Computed values

NiAg in Pmma, AFM, alternating (010) planes | PBEsol+SOC (remark: doubtful) | mean density of states in a window of roughly ±0.4 eV centred on EF 1.726 states/eV per atom | largest on-site spin moment 0.001 μ_B | ΔE relative to the ferromagnetic (FM) start 3.91 meV per Ni atom
Sr2HfNiO6 in P4/mmm, P4/mmm-ordered, unlike-pair fraction 33% | PBEsol+DMFT | long-time d-shell moment in the paramagnet (maximum over sites) 0.158 μ_B | maximum instantaneous local moment of a d shell 1.228 μ_B | quasiparticle mass enhancement 1.165